DFT results

At the transition-state theory on ωB97M(2)//PBE0-D3(BJ) level, the gas-phase reaction BCl2(NiPr2) → BCl2(NHiPr) + propene (remark: not checked against measurements) shows a log10 k∞ (s⁻¹) at 200 °C of -20.9, a log10 k∞ (s⁻¹) at 300 °C of -14.8 and a log10 k∞ (s⁻¹) at 400 °C of -10.4.